Simulation summary

| crystal | space group | method | remark | result |
|---|---|---|---|---|
| Y$_3$BiSe$_6$ | Cmc2$_1$ | r2SCAN+rVV10 | - | average Bader volume of Y 15.5 Å³; average Bader volume of Bi 26.6 Å³; average Bader volume of Se 33.0 Å³ |
| C$_{12}$H$_{12}$CoN$_8$ | P2$_1$/c | r2SCAN+rVV10 | - | elastic constant C$_{44}$ 10.0 GPa; elastic constant C$_{55}$ 18.8 GPa; elastic constant C$_{66}$ 9.7 GPa; elastic constant C$_{15}$ 9.3 GPa; elastic constant C$_{25}$ 1.9 GPa; elastic constant C$_{35}$ 16.8 GPa |
| Bi2CuUS6 | R3 | r2SCAN+rVV10 | - | formation enthalpy -0.8 eV atom⁻¹ |
| PdZrF$_6$ | Fm-3m | DFT-r2SCAN | - | E$_{hull}$ 46 meV atom⁻¹; energy of cohesion 4.89 eV atom⁻¹; density ρ 3.56 g/cc |
| Pd$_3$InSn$_2$ | Cmcm | DFT-r2SCAN | - | ε″ (interband, 3 eV) 9.0; ε″ (interband, 5 eV) 5.9 |
| SrMgGa$_2$Al | I-4m2 | DFT-r2SCAN | - | 4d-projected local density of states at the Fermi level per eV per strontium atom 0.27; 4s-projected local density of states at the Fermi level per eV per gallium atom 0.022; 4p-projected local density of states at the Fermi level per eV per gallium atom 0.32; 3p-projected local density of states at the Fermi level per eV per aluminum atom 0.13 |
| AgH$_2$F$_3$ | C2/c | r2SCAN + SOC | - | SOC-corrected r2SCAN band gap 2.61 eV |
| TaNi$_{14}$Ga | P4/mmm | DFT-r2SCAN | - | density of states at the Fermi level with spin-orbit coupling 1.03 per eV per atom |
| AgPdTe | F-43m | DFT-r2SCAN | - | calculated bandgap 0.0 eV |
| cesium zinc borate fluoride | R32 | DFT-r2SCAN | - | hole effective mass in the ab plane 1.5 mₑ |
| zirconium tetrafluoride | I4$_1$/amd | DFT-r2SCAN | - | r²SCAN energy gap without spin-orbit interaction 6.51 eV |
| BaTi$_6$O$_{12}$ | C2/m | r2SCAN+U | - | 5p-projected electron count per Ba site in the occupied bands 5.9; barium 5p band centre (filled states only, valence band top at zero) -13.66 eV; 3d-projected electron count per Ti site in the occupied bands 1.9; titanium 3d band centre (filled states only, valence band top at zero) -5.28 eV; 2p-projected electron count per O site in the occupied bands 5.0; oxygen 2p band centre (filled states only, valence band top at zero) -5.03 eV |
| ErAgSn | P6$_3$mc | DFT-HSE06 | 4f levels left out | calculated bandgap 0.0 eV |
| Pd$_3$PtBi$_2$ | Immm | DFT-r2SCAN | - | 4d-projected local density of states at the Fermi level per eV per palladium atom 0.44; 5d-projected local density of states at the Fermi level per eV per platinum atom 0.66; 6s-projected local density of states at the Fermi level per eV per bismuth atom 0.062; 6p-projected local density of states at the Fermi level per eV per bismuth atom 0.52 |
| Mn3SnO8 | R-3m | r2SCAN+U shifted to the HSE06 gap | - | refractive index in the long-wavelength limit 2.27; high-frequency dielectric constant 5.13; refractive index n (λ = 589 nm) 2.38; zero-frequency electronic birefringence Δn(0) 0.085; birefringence at a wavelength of 589 nm 0.108; Abbe value 15 |
| Li$_5$H$_4$F | R-3m | r2SCAN shifted to the HSE06 gap | - | refractive index in the long-wavelength limit 1.78; high-frequency dielectric constant 3.16; refractive index n (λ = 589 nm) 1.83; zero-frequency electronic birefringence Δn(0) 0.031; birefringence at a wavelength of 589 nm 0.038; Abbe value 21 |
| In$_2$NpSbO$_8$ | Cmmm | DFT-r2SCAN | - | electron effective mass along [100] 1.6 mₑ; electron effective mass along b 1.8 mₑ; electron m* (∥ c) 4.5 mₑ |
| InSbTe4 | C2/m | r2SCAN+rVV10 | - | rigidity modulus 13.9 GPa; E 38.0 GPa; Poisson's ratio ν 0.36; density ρ 6.65 g/cc; K 43.1 GPa; universal anisotropy index A^U 2.7 |
| Na$_3$Mn$_2$TiSe$_6$ | C2/m | DFT-r2SCAN | - | formation enthalpy -1.2 eV atom⁻¹ |
| Ag2ZnMnO4 | P2/m | r2SCAN+U | - | elastic constant C$_{11}$ 205 GPa; elastic constant C$_{12}$ 75.5 GPa; elastic constant C$_{13}$ 97.7 GPa; elastic constant C$_{22}$ 237 GPa; elastic constant C$_{23}$ 90.3 GPa; elastic constant C$_{33}$ 413 GPa |
| Sc$_2$MgZrRh$_4$ | R-3m | DFT-r2SCAN | - | Bader partial charge averaged over Sc sites 1.58 e; Bader partial charge averaged over Mg sites 1.57 e; Bader partial charge averaged over Zr sites 1.64 e; Bader partial charge averaged over Rh sites -1.59 e |
| Tl$_3$PaF$_7$ | Cm | DFT-HSE06 | - | max. abs. magnetic moment per Pa atom (within atomic spheres) 0.78 Bohr magnetons |
| ScCo$_2$NiC | P4/mmm | DFT-r2SCAN | - | cell volume per atom 11 Å^3/atom |
| Th2CCl3 | C2/m | r2SCAN+rVV10 | - | n-type DOS effective mass 5.4 mₑ; N$_c$ at room temperature 3.1e+20 cm⁻³; energy separation between the two lowest conduction bands 0.06 eV; hole effective mass m$_p$* 2.4 mₑ; density of states effective mass of holes 7.2 mₑ; N$_v$ at room temperature 4.9e+20 cm⁻³ |
| MgFe$_4$(PO$_4$)$_4$ | P1 | r2SCAN+U | - | 3d-projected electron count per Fe site in the occupied bands 5.9; iron 3d band centre (filled states only, valence band top at zero) -4.98 eV; 3p-projected electron count per P site in the occupied bands 1.0; phosphorus 3p band centre (filled states only, valence band top at zero) -6.59 eV; 2p-projected electron count per O site in the occupied bands 5.1; oxygen 2p band centre (filled states only, valence band top at zero) -4.41 eV |
| BaAgF$_6$ | P-1 | r2SCAN shifted to the HSE06 gap | - | index of refraction at 44° to the b-axis for a wavelength of 589 nm 1.98; refractive index at 589 nm for light polarized at 16° to a 2.03; index of refraction at 47° to the b-axis for a wavelength of 589 nm 2.32 |
| Tl3U3ZrS8 | R-3m | r2SCAN+rVV10 | - | cell volume per atom 27 Å^3/atom |
| MnPt$_9$Ga$_2$ | P4/mmm | DFT-r2SCAN | - | 3d-projected electron count per Mn site in the occupied bands 5.5; manganese 3d band centre (filled states only, Fermi level at zero) -2.85 eV; 5d-projected electron count per Pt site in the occupied bands 8.9; platinum 5d band centre (filled states only, Fermi level at zero) -3.47 eV; 4s-projected electron count per Ga site in the occupied bands 1.3; gallium 4s band centre (filled states only, Fermi level at zero) -6.95 eV |
| VCoIrGa | F-43m | DFT-r2SCAN | - | d$_{NN}$(Co–Ga) 2.57 Å; d$_{NN}$(V–Co) 2.57 Å; d$_{NN}$(V–Ir) 2.57 Å |
| Ba$_3$(BO$_3$)P | P6$_3$/mmc | DFT-r2SCAN | - | elastic constant C$_{11}$ 116 GPa; elastic constant C$_{12}$ 38.4 GPa; elastic constant C$_{13}$ 26.3 GPa; elastic constant C$_{33}$ 59.0 GPa; elastic constant C$_{44}$ 24.8 GPa |
| MnCo$_4$Ga$_5$ | P4/mmm | DFT-r2SCAN | - | N(E$_F$) 0.36 per eV per atom |
| ScCuAu$_4$Al$_2$ | R-3m | DFT-r2SCAN | - | 3d-projected electron count per Sc site in the occupied bands 1.9; scandium 3d band centre (filled states only, Fermi level at zero) -2.42 eV; 3d-projected electron count per Cu site in the occupied bands 9.8; copper 3d band centre (filled states only, Fermi level at zero) -2.71 eV; 5d-projected electron count per Au site in the occupied bands 9.6; gold 5d band centre (filled states only, Fermi level at zero) -5.40 eV |